Computed values

Y2IrIn (P4/mmm), neutral antisite Y on the Ir sublattice, 32-atom cell, from the pure elements; PET-OMAD-S (machine-learned potential); formation energy 2.31 eV
Ti2AgAl3 (R-3m), neutral Al monovacancy, 24-atom cell, from the pure elements; SevenNet-0 (machine-learned potential); formation energy 1.25 eV
RbAlSbH (R3m), neutral Sb monovacancy, 32-atom cell, from the pure elements; PET-OMat-S (machine-learned potential); formation energy 2.98 eV
Mg4Ga2N (I4_1/amd), neutral native N interstitial, 28-atom cell, from the pure elements; PBEsol; formation energy -0.37 eV
Ga7AlP8 (Pm), neutral Ga monovacancy (site 3 of 5), 32-atom cell, from the pure elements; r2SCAN; formation energy 4.80 eV
Ca3MnNiO6 (R-3c), neutral antisite Mn on the Ni sublattice, 44-atom cell, from the pure elements; r2SCAN (remark: not the ground state); formation energy -1.65 eV
CaIn5O8 (F-43m), neutral Ca vacancy, 56-atom cell, from the pure elements; AM05 (remark: doubtful: it includes the strain energy of another functional's geometry); formation energy 4.60 eV
Ba2AuSb (P4/mmm), neutral native Sb interstitial, 32-atom cell, from the pure elements; vdW-DF2 (remark: doubtful: it includes the strain energy of another functional's geometry); formation energy 2.68 eV
Pb4Se3Te (Cmmm), neutral Se vacancy (site 2 of 2), 32-atom cell, from the pure elements; HSE06 (remark: doubtful: it includes the strain energy of another functional's geometry); formation energy 2.54 eV
Hf2SnSb3 (P-4m2), neutral Sn vacancy, 24-atom cell, from the pure elements; r2SCAN; formation energy -0.26 eV
Mg2HgZn5S8 (P3m1), neutral S monovacancy (site 2 of 8), 64-atom cell, from the pure elements; vdW-DF (remark: doubtful: it includes the strain energy of another functional's geometry); formation energy 2.08 eV
RuCoNi2Al4 (P4/mmm), neutral Al monovacancy, 32-atom cell, from the pure elements; PBEsol; formation energy 3.09 eV
TaRh2Ni (P4/mmm), neutral antisite Rh on the Ta sublattice, 32-atom cell, from the pure elements; r2SCAN+rVV10 (remark: doubtful: it includes the strain energy of another functional's geometry); formation energy 2.73 eV
SnAl2O4 (Ama2), neutral Cu interstitial, 42-atom cell, from the pure elements; GAM (remark: doubtful: it includes the strain energy of another functional's geometry); formation energy 3.38 eV
MgYAg6 (C2/m), neutral Ag monovacancy (next to 8 Ag, 1 Mg and 3 Y), 32-atom cell, from the pure elements; PET-MAD-S 1.6 (machine-learned potential); formation energy 0.82 eV
Mg3Pd (P6_3cm), neutral Mg monovacancy (site 2 of 4), 24-atom cell, Pd-rich; MS-PBEl (remark: doubtful: it includes the strain energy of another functional's geometry); formation energy 0.33 eV
Cs2PbSn2Te4 (C2/m), neutral antisite Sn on the Te sublattice (5-fold site), 27-atom cell, from the pure elements; HSE06; formation energy 2.51 eV
MgPb3Sn2Te6 (P-1), neutral antisite Sn on the Te sublattice (next to 2 Mg, 3 Pb and 1 Sn), 36-atom cell, from the pure elements; optB86b-vdW (remark: doubtful: it includes the strain energy of another functional's geometry); formation energy 2.08 eV
YPdGa2Al4 (P4/mmm), neutral Pd vacancy, 32-atom cell, from the pure elements; TM (remark: doubtful: it includes the strain energy of another functional's geometry); formation energy 3.00 eV
InGa2B2Sb5 (Cm), neutral Sb-on-B antisite (site 2 of 2), 30-atom cell, from the pure elements; PBEsol; formation energy -0.58 eV
Pb7S5Se2 (P-1), neutral native Pb interstitial, 28-atom cell, from the pure elements; LDA (remark: doubtful: it includes the strain energy of another functional's geometry); formation energy 2.19 eV
Ti3In (Fm-3m), neutral Ti-on-In antisite, 32-atom cell, Ti-rich; BEEF-vdW (remark: doubtful: it includes the strain energy of another functional's geometry); formation energy 0.26 eV
GeSi4C4Sn (Cm), neutral C monovacancy (4-fold site), 30-atom cell, from the pure elements; r2SCAN; formation energy 3.79 eV
Hf4Ta2Al3C3 (C2/c), neutral Al-on-Ta antisite, 24-atom cell, from the pure elements; r2SCAN+SOC (remark: doubtful: it includes the strain energy of another functional's geometry); formation energy 1.91 eV
ScGe3 (Cmcm), neutral Ge monovacancy (site 3 of 3), 32-atom cell, Sc-rich; PET-OMat-S (machine-learned potential); formation energy 0.44 eV
RuPt (P4/nmm), neutral Pt monovacancy, 36-atom cell, Ru-rich; PET-OMAD-S (machine-learned potential); formation energy 1.76 eV
Pd12Au3Bi (P4/mmm), neutral antisite Au on the Pd sublattice (site 1 of 5), 32-atom cell, from the pure elements; r2SCAN; formation energy -0.14 eV
Cd6SSe2Te3 (P-4m2), neutral S interstitial, 24-atom cell, from the pure elements; LDA (remark: doubtful: it includes the strain energy of another functional's geometry); formation energy 0.58 eV
InGa3N2Sb2 (R3m), neutral antisite Sb on the In sublattice, 32-atom cell, from the pure elements; optPBE-vdW (remark: doubtful: it includes the strain energy of another functional's geometry); formation energy 1.30 eV
D022 niobium trialuminide, neutral Nb monovacancy, 36-atom cell, Nb-rich; PBEsol; formation energy 2.64 eV
Ti8N4O (P-4m2), neutral Ti monovacancy (next to 3 N), 26-atom cell, from the pure elements; HSE06 (remark: doubtful: it includes the strain energy of another functional's geometry); formation energy 3.05 eV
Pb5CdS3Se3 (Pmm2), neutral native Cd interstitial, 24-atom cell, from the pure elements; LDA (remark: doubtful: it includes the strain energy of another functional's geometry); formation energy 0.91 eV